compound  space group  method  formation enthalpy [eV per atom]
PdSe₂Zr  P3m1, No. 156  r2SCAN meta-GGA  -1.1